First-principles data

Formula  Symmetry  System  Functional  Remark  Vacuum work function [eV]
Ti2MoAl  P4/mmm  (110) surface, 6.8 Å film  r2SCAN+SOC  -  4.58
AgPd₂Zn₆ (101̄0) surface  P6̄2m, #189  slab thickness = 6.4 Å  DFT-r2SCAN  -  4.58
RuSb (010) surface  Pnma, #62  slab thickness = 9.5 Å  DFT-PBEsol  -  4.58
Au₄Pd₃ (010) surface  Immm, #71  slab thickness = 9.8 Å  optB88-vdW  -  5.54
ZrVAg  P4/nmm  (100) surface, 10.7 Å film  DFT-PBEsol  -  3.74
Ag₇Cu₃ (010) surface  Amm2, #38  slab thickness = 7.9 Å  DFT-PBEsol  -  4.41
Ba3FeSb2O6  P-3m1  (10-10) surface, 5.0 Å film  DFT-r2SCAN  not the ground state  3.58
GeOSc (100) surface  P4/nmm, #129  slab thickness = 5.5 Å  DFT-HSE06  doubtful  3.04
In₂LaPd₈ (010) surface  P1̄, #2  slab thickness = 18.5 Å  AM05  -  4.35
MgIr2Zn6  R-3m  (11-20) surface, 14.6 Å film  DFT-HSE06  -  3.85
Rh₅V₄ (100) surface  I4/mmm, #139  slab thickness = 8.0 Å  r2SCAN+D3(BJ)  -  4.26
NbCoP  Pnma  (010) surface, 5.4 Å film  mBEEF  -  4.46
Fe2Zr3Si4  C2/m  (010) surface, 5.8 Å film  DFT-HSE06  -  4.28
CoPTe (010) surface  P2₁/c, #14  slab thickness = 8.7 Å  DFT-r2SCAN  -  4.89
AlCr₄ (110) surface  I4/m, #87  slab thickness = 9.0 Å  DFT-r2SCAN  -  3.91
Ag₆La₅Sr  -  slab model of the (010) surface, slab thickness ca. 8 Å, Miller indices {110} in the underlying cubic lattice, Mg substitution at the outermost Ag positions  DFT-PBEsol  -  3.58
Nb₂RuSi₂ (100) surface  P4/mbm, #127  slab thickness = 9.1 Å  r2SCAN+rVV10  -  4.42
MgSc2Zn  P4mm  (110) surface, 8.9 Å film  DFT-r2SCAN  -  3.29
AlIr₂Mg₂ (010) surface  Immm, #71  slab thickness = 8.3 Å  WC  -  4.03
CoFeNi₂ (112̄0) surface  P3̄m1, #164  slab thickness = 7.4 Å  DFT-r2SCAN  -  4.22
AuGaZr (112̄0) surface  P6₃mc, #186  slab thickness = 6.5 Å  DFT-r2SCAN  -  4.57
Au4Cu2Zn3  -  (001) film, about 12 Å thick (on the ordered crystal's own axes), with Pd for the outermost Au  DFT-HSE06  -  4.50
Pd₄RhY₅ (101) surface  P4/mmm, #123  slab thickness = 13.5 Å  DFT-PBEsol  -  3.53
Rh₃Ti  -  slab model of the (111) surface, roughly 13 angstroms thick  DFT-HSE06  -  4.50